Mg3TeO6 in R-3 by r2SCAN → shear modulus 77 GPa, Young's modulus E 194 GPa
MoSnTiO7 in P21/m by r²SCAN+rVV10 → shear modulus 52 GPa, Young's modulus E 132 GPa
Ga22ZnZrAs24 in I-4m2 by r2SCAN → shear modulus 42 GPa, Young's modulus E 105 GPa
AlOsRu6Ti6 in R-3 by r2SCAN → shear modulus 121 GPa, Young's modulus E 310 GPa
ZnRu3 in C2/m by r2SCAN → shear modulus 125 GPa, Young's modulus E 319 GPa
TiIn4O8 in R3 by r2SCAN → shear modulus 51 GPa, Young's modulus E 135 GPa
Ac3Si6N11 in Pmmn by r2SCAN → shear modulus 107 GPa, Young's modulus E 265 GPa
MgHg8Zn3S12 in Fmm2 by r2SCAN → shear modulus 19 GPa, Young's modulus E 51 GPa
MoTa2Te2 in I4/mmm by r²SCAN+rVV10 → shear modulus 34 GPa, Young's modulus E 88 GPa
Bi6Co5Zr6 in Pmm2 by r2SCAN → shear modulus 61 GPa, Young's modulus E 156 GPa
PdNi5Ta2 in P4/mmm by PBEsol → shear modulus 103 GPa, Young's modulus E 271 GPa
TlMg2AlTe4 in I-42m by r²SCAN+rVV10 → shear modulus 10 GPa, Young's modulus E 26 GPa
InSb3O6(PO4)2 in P1 by r²SCAN+rVV10 → shear modulus 78 GPa, Young's modulus E 193 GPa
Al2CdGeAs4 in I-4 by r²SCAN+rVV10 → shear modulus 37 GPa, Young's modulus E 96 GPa
CdMgGeTe4 in I-4 by r²SCAN+rVV10 → shear modulus 15 GPa, Young's modulus E 39 GPa
SnGeTe2 in Pmc21 by r²SCAN+rVV10 → shear modulus 16 GPa, Young's modulus E 40 GPa
Ca3Cd2Ga9 in Immm by r2SCAN → shear modulus 21 GPa, Young's modulus E 57 GPa
TiSi2N4 in R-3m by r2SCAN → shear modulus 80 GPa, Young's modulus E 189 GPa
Al2ZnP2S in Pca21 by r2SCAN → shear modulus 45 GPa, Young's modulus E 114 GPa
NbMo3B4 in Cm by r2SCAN → shear modulus 203 GPa, Young's modulus E 500 GPa
Al7CrO12 in R-3 by r2SCAN → shear modulus 157 GPa, Young's modulus E 391 GPa
Al12Cd4Mg13 in I-43m by r2SCAN → shear modulus 27 GPa, Young's modulus E 69 GPa
TiPd3Zn2 in P2/m by r2SCAN → shear modulus 38 GPa, Young's modulus E 106 GPa
PtSrSi in P213 by r²SCAN+rVV10 → shear modulus 30 GPa, Young's modulus E 82 GPa
Sr2P in R-3m by r2SCAN → shear modulus 10 GPa, Young's modulus E 25 GPa
ThPd6LaSe4S4 in P23 by r2SCAN → shear modulus 27 GPa, Young's modulus E 75 GPa
TiZrC in F-43m by r2SCAN → shear modulus 75 GPa, Young's modulus E 189 GPa
CuTi3C2 in P63/mmc by r2SCAN → shear modulus 49 GPa, Young's modulus E 133 GPa
TaKAs2 in R-3m by r2SCAN → shear modulus 32 GPa, Young's modulus E 80 GPa
NiFeTiZrSb2 in R3m by r²SCAN+rVV10 → shear modulus 82 GPa, Young's modulus E 206 GPa
Rb6OCl4 in R-3c by r2SCAN → shear modulus 9 GPa, Young's modulus E 22 GPa
Mo15ErC8 in P1 by r2SCAN → shear modulus 142 GPa, Young's modulus E 364 GPa